DFT results

| compound | symmetry | system | functional | remark | isotropic surface stress f (tensile positive) [N/m] |
|---|---|---|---|---|---|
| fibrous red elemental phosphorus(-111) | P-1 | outermost layer 12 P, subsurface P | r2SCAN+rVV10 | - | 0.0 |
| Ba3 O1 Sb4(010) | P2₁/c | outermost layer BaSb, subsurface 2 Sb | r2SCAN+rVV10 | - | 0.1 |
| CaCu5-type SrPt₅(10-10) | - | outermost layer half a layer of SrPt, subsurface Pt | r2SCAN | - | 1.8 |
| SrSc2Se4 | Pnma | (100) surface, ending in Sr over Se | r2SCAN+rVV10 | - | -0.1 |
| As2 Hg1(001) | C2/m | outermost layer As, subsurface Hg | r2SCAN+rVV10 | - | 0.1 |
| Na1 Se2 V1(10-14) | R-3m | outermost layer Se, subsurface NaV | r2SCAN | - | 1.1 |
| Ca7 In3 O2(110) | Cmmm | outermost layer half a layer of Ca, subsurface CaO, Ca and In | r2SCAN | - | 0.9 |
| Ba2 Ca1 Se4 Sr1(111) | P2/m | outermost layer Ba2 Ca1 Se4 Sr1, subsurface Ba2 Ca1 Se4 Sr1 | r2SCAN+rVV10 | - | 0.8 |
| NiRhAs | P4/nmm | (111) surface, ending in As over Rh | r2SCAN | - | 2.7 |
| Au1 Ga2 Ti1(111) | P4/mmm | outermost layer Au1 Ga2 Ti1, subsurface Au1 Ga2 Ti1 | r2SCAN | - | 3.1 |
| Cu2 Ga1 Te4 Zn1(101) | I-42m | outermost layer half a layer of Zn, subsurface Te | r2SCAN+rVV10 | - | 0.5 |
| Ba2CaB6O12 | R-3c | (0001) surface, ending in Ba over B3O6 | r2SCAN | - | -0.4 |
| SmSF | P4/nmm | (001) surface, ending in S over Sm | r2SCAN | 4f levels left out | 3.1 |
| hafnium trisulphide (HfS₃) | P2₁/m | (10-1) surface plane, outermost layer half a layer of S, subsurface Hf, half a layer of S and S | r2SCAN+rVV10 | - | 0.2 |
| As1 Ru1 Ta1(110) | F-43m | outermost layer As1 Ru1 Ta1, subsurface As1 Ru1 Ta1 | r2SCAN | - | 2.7 |
| Ga1 Zr2(101) | I4/mcm | outermost layer Zr, subsurface Ga | r2SCAN | - | 1.8 |
| Ho1 Ru1 Si1(001) | Pnma | outermost layer Ho, subsurface Si | r2SCAN | - | 2.8 |
| ditantalum silicide (Ta₂Si) | I4/mcm | (100) surface plane, outermost layer half a layer of Si, subsurface Ta | r2SCAN | - | 3.5 |
| Pt3 Sc4 Zn1(11-20) | R-3m | outermost layer Pt3 Sc4 Zn1, subsurface Pt3 Sc4 Zn1 | r2SCAN | - | 2.0 |
| Li6 Nb2 O7(001) | P-1 | outermost layer Li, subsurface O | r2SCAN | The ionisation energy lies outside the usual range, so it may be wrong | 0.5 |
| tetraindium triselenide (In₄Se₃) | Pnnm | (100) surface plane, outermost layer InSe₂, subsurface InSe | r2SCAN+rVV10 | - | 0.8 |
| lanthanum monobismuthide (LaBi) | Fm-3m | (110) surface plane, outermost layer LaBi, subsurface LaBi | r2SCAN+rVV10 | - | 0.8 |
| N2 Si1 Ti4(130) | Cmcm | outermost layer Si, subsurface Ti | r2SCAN | - | 3.0 |
| Ag2 Ca1(001) | Imma | outermost layer Ca, subsurface 2 Ag | r2SCAN | - | 0.7 |